Cr2Si2O7 in C2/m, monoclinic by r²SCAN+U → E_f -2.70 eV/atom
LaRuSiN in P4/nmm by r2SCAN → E_f -1.22 eV/atom